Simulation summary

With a collision-limit estimate on ωB97M(2)//PBE0-D3(BJ), we obtain for the gas-phase reaction AlCl2Br → AlCl2 + Br (remark: not checked against measurements) an upper bound on log10(k∞/s⁻¹) at 200 °C of -28.9, an upper bound on log10(k∞/s⁻¹) at 300 °C of -21.0 and an upper bound on log10(k∞/s⁻¹) at 400 °C of -15.4.
With a collision-limit estimate on ωB97M(2)//PBE0-D3(BJ), we obtain for the gas-phase reaction Se(OSiMe3)2 → Se(OSiMe3) + OSiMe3 (remark: not checked against measurements) an upper bound on log10(k∞/s⁻¹) at 200 °C of -13.3, an upper bound on log10(k∞/s⁻¹) at 300 °C of -7.5 and an upper bound on log10(k∞/s⁻¹) at 400 °C of -3.3.
Calculations on the gas-phase reaction ZnCpCl → ZnCl + Cp with a collision-limit estimate on CCSD(T)//PBE0-D3(BJ) (remark: not checked against measurements) yield an upper bound on log10(k∞/s⁻¹) at 200 °C of -15.8, an upper bound on log10(k∞/s⁻¹) at 300 °C of -9.7 and an upper bound on log10(k∞/s⁻¹) at 400 °C of -5.4.
With a collision-limit estimate on r2SCAN-D4//PBE0-D3(BJ), we obtain for the gas-phase reaction TiEtCl3 → TiEtCl2 + Cl (remark: not checked against measurements) an upper bound on log10(k∞/s⁻¹) at 200 °C of -30.9, an upper bound on log10(k∞/s⁻¹) at 300 °C of -22.5 and an upper bound on log10(k∞/s⁻¹) at 400 °C of -16.7.
Calculations on the gas-phase reaction [Ca(NMe2)2]2 → 2 Ca(NMe2)2 with a collision-limit estimate on PBE0-D3(BJ) (remark: not checked against measurements) yield an upper bound on log10(k∞/s⁻¹) at 200 °C of -10.0, an upper bound on log10(k∞/s⁻¹) at 300 °C of -5.0 and an upper bound on log10(k∞/s⁻¹) at 400 °C of -1.4.
Calculations on the gas-phase reaction WCl5(NiPr2) → WCl5 + NiPr2 with a collision-limit estimate on CCSD(T)//PBE0-D3(BJ) (remark: not checked against measurements; spin-orbit coupling is treated only roughly) yield an upper bound on log10(k∞/s⁻¹) at 200 °C of -0.6, an upper bound on log10(k∞/s⁻¹) at 300 °C of 3.1 and an upper bound on log10(k∞/s⁻¹) at 400 °C of 5.6.
With a collision-limit estimate on ωB97M(2)//PBE0-D3(BJ), we obtain for the gas-phase reaction Zr(SiCl3)(NMe2)3 → Zr(NMe2)3 + SiCl3 (remark: not checked against measurements) an upper bound on log10(k∞/s⁻¹) at 200 °C of -16.7, an upper bound on log10(k∞/s⁻¹) at 300 °C of -10.3 and an upper bound on log10(k∞/s⁻¹) at 400 °C of -5.8.
With a collision-limit estimate on PBE0-D3(BJ), we obtain for the gas-phase reaction Sc(OSiMe3)3 → Sc(OSiMe3)2 + OSiMe3 (remark: not checked against measurements) an upper bound on log10(k∞/s⁻¹) at 200 °C of -40.5, an upper bound on log10(k∞/s⁻¹) at 300 °C of -30.2 and an upper bound on log10(k∞/s⁻¹) at 400 °C of -23.0.
Calculations on the gas-phase reaction XeF2 → XeF + F with a collision-limit estimate on ωB97M-V//PBE0-D3(BJ) (remark: not checked against measurements) yield an upper bound on log10(k∞/s⁻¹) at 200 °C of -7.8, an upper bound on log10(k∞/s⁻¹) at 300 °C of -3.4 and an upper bound on log10(k∞/s⁻¹) at 400 °C of -0.3.
With a collision-limit estimate on r2SCAN-D4//PBE0-D3(BJ), we obtain for the gas-phase reaction Cu(hfac)(PEt3) → Cu(hfac) + PEt3 (hfac: hexafluoroacetylacetonato) (remark: not checked against measurements) an upper bound on log10(k∞/s⁻¹) at 200 °C of -7.1, an upper bound on log10(k∞/s⁻¹) at 300 °C of -2.5 and an upper bound on log10(k∞/s⁻¹) at 400 °C of 0.6.
Calculations on the gas-phase reaction CoCl2(NMe3) → CoCl2 + NMe3 with a collision-limit estimate on CCSD(T)//PBE0-D3(BJ) (remark: not checked against measurements) yield an upper bound on log10(k∞/s⁻¹) at 200 °C of 1.7, an upper bound on log10(k∞/s⁻¹) at 300 °C of 4.4 and an upper bound on log10(k∞/s⁻¹) at 400 °C of 6.3.
With a collision-limit estimate on r2SCAN-D4//PBE0-D3(BJ), we obtain for the gas-phase reaction Zr(CH2tBu)Cl3 → ZrCl3 + CH2tBu (remark: not checked against measurements) an upper bound on log10(k∞/s⁻¹) at 200 °C of -9.6, an upper bound on log10(k∞/s⁻¹) at 300 °C of -4.5 and an upper bound on log10(k∞/s⁻¹) at 400 °C of -0.9.
Calculations on the gas-phase reaction MoOBr3 → MoOBr2 + Br with a collision-limit estimate on ωB97M-V//PBE0-D3(BJ) (remark: not checked against measurements) yield an upper bound on log10(k∞/s⁻¹) at 200 °C of -10.5, an upper bound on log10(k∞/s⁻¹) at 300 °C of -5.8 and an upper bound on log10(k∞/s⁻¹) at 400 °C of -2.4.
With a collision-limit estimate on PBE0-D3(BJ), we obtain for the gas-phase reaction [Ga(CF3)3]2 → 2 Ga(CF3)3 (remark: not checked against measurements; the dimer is a loose pair) an upper bound on log10(k∞/s⁻¹) at 200 °C of 12.5.
With a collision-limit estimate on CCSD(T)//PBE0-D3(BJ), we obtain for the gas-phase reaction TaF5(NH3) → TaF5 + NH3 (remark: not checked against measurements) an upper bound on log10(k∞/s⁻¹) at 200 °C of 2.9, an upper bound on log10(k∞/s⁻¹) at 300 °C of 5.4 and an upper bound on log10(k∞/s⁻¹) at 400 °C of 7.1.
With a collision-limit estimate on PBE0-D3(BJ), we obtain for the gas-phase reaction Ni(CO)3(NCMe) → Ni(CO)2(NCMe) + CO (NCMe: acetonitrile) (remark: not checked against measurements) an upper bound on log10(k∞/s⁻¹) at 200 °C of 7.1, an upper bound on log10(k∞/s⁻¹) at 300 °C of 9.1 and an upper bound on log10(k∞/s⁻¹) at 400 °C of 10.4.